elementary step *SiBrCl3 → *SiBrCl2 + *Cl on the Si/Ti-terminated (131) facet of TiSi2 (C54 structure, a < b < c) by RPBE//rev-vdW-DF2 (remark: not checked against measurements) => reaction energy for separately adsorbed reactants and products -2.32 eV
the reaction Mo(N(CH3)2)4* → Mo(N(CH3)2)3* + N(CH3)2* on Si-terminated Mo5Si3(110) by rev-vdW-DF2 (remark: this method puts whole depositions too far uphill) => reaction energy for separately adsorbed reactants and products -1.63 eV
surface reaction MoBr4* + SiI3* → MoBr3* + SiBrI3* on the Si-terminated (10-11) surface of hexagonal MoSi2 by r2SCAN+rVV10//rev-vdW-DF2 (remark: this method puts whole depositions too far uphill; the surface itself rearranges; an adsorbate has partly split) => reaction energy for separately adsorbed reactants and products 1.13 eV
HCOOH* → COOH* + H* on acac-precovered Mo(321) (1.8 acac/nm²), 1.67 nm² cell, acac: acetylacetonate by rev-vdW-DF2 (remark: not checked against measurements; the layer has a lower arrangement that the search missed) => reaction energy for separately adsorbed reactants and products -0.84 eV
otherwise clean silicon (001)-(2×1) surface whose top atomic layer is germanium, reaction Si2H5* → SiH(SiH3)* + H* (decomposition of an adsorbed fragment; the group's H moves to a surface Ge atom that is two bonds from its site, and its Si atom bonds to a surface Ge atom that is two bonds from its site) at the two atoms of one dimer (Ge-Si2H5 and Ge-H), 2.36 nm² cell by RPBE//r2SCAN+rVV10 (remark: not checked against measurements; a state with two lone dangling bonds may have a lower, spin-polarized form; the reference surface relaxed to a lower form) => reaction energy, E(products) − E(reactants) 0.26 eV
reaction Co(CH3N(CH2)CH2CH2N(CH3)CH3)* → Co* + CH3N(CH2)CH2CH2N(CH3)CH3* on Al/Co-terminated CoAl(110) precovered with 4.4 AlCl per nm², 0.91 nm² cell by r2SCAN+rVV10//rev-vdW-DF2 (remark: this method puts whole depositions too far uphill; the energy of spin polarization is rev-vdW-DF2's; the slab's lower magnetic state isn't used) => reaction energy for separately adsorbed reactants and products 0.48 eV
(111) face of β-PbF2, ligand transfer F* + AlCl(CH3)2 → Cl* + AlF(CH3)2, which hands Cl to a top Pb atom (originally bonded to 7 F), 1.35 nm² cell by HSE06-D3(BJ)//r2SCAN+rVV10 (remark: not checked against measurements; may include a rearrangement of the surface) => reaction energy from the deepest bound state found to the separated products 2.24 eV
the reaction HfH(NH2)Cl* → Hf(NH2)Cl* + H* on Hf/N-terminated HfN(100) by RPBE//rev-vdW-DF2 (remark: this method puts whole depositions too far uphill) => reaction energy for separately adsorbed reactants and products 0.26 eV
surface reaction CH3C(CH)OH_ads → CH3C(C)OH_ads + H_ads on single-crystal Ir(100) by r2SCAN+rVV10//rev-vdW-DF2 (remark: not checked against measurements) => reaction energy for separately adsorbed reactants and products -0.60 eV
surface reaction CH2CHO_ads → CH2CO_ads + H_ads on single-crystal Pt(111) by r2SCAN+rVV10//rev-vdW-DF2 (remark: not checked against measurements) => reaction energy for separately adsorbed reactants and products -0.74 eV
CH2NH2_ads → CH2NH_ads + H_ads on aluminum-terminated NiAl(100) by rev-vdW-DF2 (remark: not checked against measurements) => reaction energy for separately adsorbed reactants and products -0.46 eV
Ge(001) 2×1 surface without co-adsorbates, reaction SnH3* → SnH2* + H* (decomposition of an adsorbed fragment; the group's H moves to a surface Ge atom that is two bonds from its site, and its Sn atom bonds to a surface Ge atom that is two bonds from its site) at the two atoms of one dimer (Ge-SnH3 and Ge-H), 2.56 nm² cell by rev-vdW-DF2//r2SCAN+rVV10 (remark: not checked against measurements; a state with two lone dangling bonds may have a lower, spin-polarized form) => reaction energy, E(products) − E(reactants) -0.10 eV
the reaction SiH4* → SiH3* + H* on Rh(111) precovered with 1.3 hfac per nm², 1.57 nm² cell, hfac: hexafluoroacetylacetonate by optB88-vdW//rev-vdW-DF2 (remark: not checked against measurements; an adsorbed state may be short-lived; only a state on top of the layer, and a chemisorbed one may have been missed; it may split as it lands) => reaction energy for separately adsorbed reactants and products -2.44 eV
otherwise clean GaP(110) surface, reaction H* + H* → H2(g) (recombinative desorption) at two bonded surface atoms (Ga-H and P-H), 1.25 nm² cell by rev-vdW-DF2//r2SCAN+rVV10 (remark: not checked against measurements) => reaction energy to the separated products 0.38 eV
otherwise H-saturated Si(110), reaction BCl3(g) → BCl2* + Cl* (dissociative adsorption) at two top atoms that face each other across a trough (bare Si and bare Si), 1.25 nm² cell by ωB97M-V//r2SCAN+rVV10 (remark: not checked against measurements) => reaction energy ΔE, separated reactants → product -2.75 eV
TiN(111), with a full layer of NH in the places of the next N, reaction N-H* + WF6 → N-WF5* + HF (first ligand exchange), 0.93 nm² cell by rev-vdW-DF2//r2SCAN+rVV10 (remark: not checked against measurements; a structure isn't fully relaxed) => E_rxn with the gaseous product still adsorbed, relative to the separated reactants 0.37 eV, desorption energy of the gaseous product 0.63 eV
bond-breaking step CH3CH2OH* → CH3CH2O* + hydrogen adatom on ruthenium (0001) with a preadsorbed CH2CHCH2 density of 2.9 nm⁻², 1.02 nm² cell by optB88-vdW//rev-vdW-DF2 (remark: not checked against measurements) => reaction energy for separately adsorbed reactants and products -0.70 eV
reaction AlH(N(CH3)3)* → Al(N(CH3)3)* + H* on Al/Cu-terminated η2-CuAl(001) (axes b < c < a) by RPBE//rev-vdW-DF2 (remark: this method puts whole depositions too far uphill) => reaction energy for separately adsorbed reactants and products 0.10 eV
the reaction Ni(acac)2* → Ni(acac)* + acac* on Ni/Si-terminated NiSi(010) (axes b < a < c), acac: acetylacetonate by r2SCAN+rVV10//rev-vdW-DF2 (remark: this method puts whole depositions too far uphill) => reaction energy for separately adsorbed reactants and products -1.78 eV
α-cristobalite SiO2(101) surface with 4.9 single silanol groups/nm², reaction O-H* + BCl3 + NMe3 → O-BCl2* + NMe3·HCl (first ligand exchange), 1.63 nm² cell by r2SCAN+rVV10 (remark: not checked against measurements; other bonds change too) => ΔE from infinitely separated reactants to infinitely separated products -1.41 eV, net energy change for adsorption plus surface reaction, starting from separated reactants and excluding product desorption -2.66 eV, desorption energy of the gas-phase product 1.25 eV
reaction Al(CH3CH(CH2)CH3)2(acac)* → Al(CH3CH(CH2)CH3)(acac)* + CH3CH(CH2)CH3* on Al/Cu-terminated θ-CuAl2(101), acac: acetylacetonate by RPBE//rev-vdW-DF2 (remark: this method puts whole depositions too far uphill) => reaction energy for separately adsorbed reactants and products -0.83 eV
amorphous phase of SrTiO3, reaction Sr-O + HF → Sr-F + H-O of one molecule with one Sr-O bond, at one 2.54 Å bond picked for a low product, with the attacked Sr bonded to 7 O, and the leaving O to 1 Ti and 3 Sr at angles of 100°, 104° and 146° to the bond by r2SCAN+rVV10 (remark: this method missed its lab check on reaction energies; a learned potential made the glass; other bonds change too; the search is unsure in glasses with a metal; the molecule falls apart with no barrier; the attacked bond doesn't fully break) => energy change on reaction, starting from the free gas and the gas-free glass (negative when favoured) -2.17 eV
reaction Zr(CH3CH(CH2)CH3)F3* + H* → ZrF3* + CH3CH(CH3)CH3* on Al-terminated D023-ZrAl3(110) by RPBE//rev-vdW-DF2 (remark: this method puts whole depositions too far uphill) => reaction energy for separately adsorbed reactants and products -0.19 eV
the reaction Al(CH3)2Cl* + RuF5* → Al(CH3)2ClF* + RuF4* on Al/Ru-terminated RuAl(110) by optB88-vdW//rev-vdW-DF2 (remark: this method puts whole depositions too far uphill; an adsorbate has partly split) => reaction energy for separately adsorbed reactants and products -1.20 eV
amorphous Si4O5N2, reaction Si-O + HBr → Si-Br + H-O of one molecule with one Si-O bond, at one 1.64 Å bond picked for a low transition state and for a low product, with the attacked Si bonded to 3 O and 1 N, and the leaving O to 2 Si at an angle of 94° to the bond by rev-vdW-DF2 on r2SCAN+rVV10 geometries (remark: the same calculation in r2SCAN+rVV10 missed its lab check on reaction energies; a learned potential made the glass) => energy change on reaction, starting from the free gas and the gas-free glass (negative when favoured) -0.43 eV
decomposition of adsorbed SiClF2 to adsorbed SiF2 and adsorbed Cl on silicon-terminated HfSi(210) (indexed with b < c < a) by r2SCAN+rVV10//rev-vdW-DF2 (remark: not checked against measurements) => reaction energy for separately adsorbed reactants and products -0.03 eV
the reaction Si2H6* + Br* → SiH3SiH2* + HBr* on Si-terminated TaSi2(10-12) precovered with 7.9 Br per nm², 1.53 nm² cell by rev-vdW-DF2 (remark: not checked against measurements; the surface itself rearranges; it may split as it lands; the layer rearranges into a higher form than its reference, and a lower one may exist; an adsorbed state may be short-lived; the layer has a lower arrangement that the search missed; may include a further rebuilding of the surface) => reaction energy for separately adsorbed reactants and products 0.56 eV
the reaction SiH3CH3* → SiH2CH3* + H* on Co/Si-terminated CoSi(100) precovered with 0.6 iPr-dad per nm², 1.56 nm² cell, iPr-dad: 1,4-diisopropyl-1,4-diazabutadiene by r2SCAN+rVV10//rev-vdW-DF2 (remark: not checked against measurements; the energy of spin polarization is rev-vdW-DF2's; an adsorbed state may be short-lived; it may split as it lands; the slab's lower magnetic state isn't used) => reaction energy for separately adsorbed reactants and products -0.67 eV
bare InP(110) slab, etch step *In + *PH2 + HF(g) → *In-F + PH3(g) (HF turning PH2 into PH3; once the site has reacted with 2 HF), 1.47 nm² cell by RPBE//r2SCAN+rVV10 (remark: not checked against measurements; other bonds change too) => energy of reaction for the most favourable site examined, with reactants and products at infinite separation 0.04 eV
otherwise clean GaN(10-10) surface, reaction GaCl2* → GaCl* + Cl* (decomposition of an adsorbed fragment; the group's Cl moves to a surface N atom that is two bonds from its site, and its Ga atom bonds to a surface Ga atom that is three or more bonds from its site) at two bonded surface atoms (Ga-H and N-GaCl2), 1.32 nm² cell by r2SCAN+rVV10 (remark: not checked against measurements; the surface rearranged as it relaxed) => reaction energy, E(products) − E(reactants) 2.45 eV, reaction energy to the product, at the best site found -0.27 eV
fragmentation of adsorbed Ni(C2H4)Cl into NiCl and C2H4 adspecies on Al-terminated Ni2Al3(10-11) by r2SCAN+rVV10//rev-vdW-DF2 (remark: this method puts whole depositions too far uphill; a bond is so stretched that an adsorbate may be little more than its pieces) => reaction energy for separately adsorbed reactants and products -0.39 eV
pristine α-Al2O3(1-102), etch step *OH + *OH → *O + H2O(g) (H2O forming from OH and a neighbouring OH; once the site has reacted with 2 HF), 1.22 nm² cell by HSE06-D3(BJ)//r2SCAN+rVV10 (remark: not checked against measurements; the initial surface may have a lower form; the product is barely a minimum) => reaction energy to the adsorbed products, before desorption 1.60 eV